Computed values

Q: What does rev-vdW-DF2 give for the transition state for diffusion of B into the Mo/Si-terminated tetragonal MoSi2(110) surface (1.9 B atoms/nm², between its most stable site up to 2.15 Å deep and that 2.15 to 4.3 Å deep) (remark: the saddle leads to a state with a displaced host atom)?
A: The vertical offset of B above the highest atoms of the clean substrate is -1.74 angstrom, the B–Si nearest-neighbour distance is 1.99 angstrom, the B–Mo nearest-neighbour distance is 2.22 angstrom and the partial charge on B from Bader analysis is -0.94 e.

Q: What does rev-vdW-DF2 give for B at a subsurface interstitial site of Si-terminated NbSi2(10-12) (1.0 B atoms/nm², most stable site up to 2.15 Å deep)?
A: The vertical offset of B above the highest atoms of the clean substrate is -1.00 angstrom, the B–Si nearest-neighbour distance is 2.01 angstrom and the partial charge on B from Bader analysis is -1.55 e.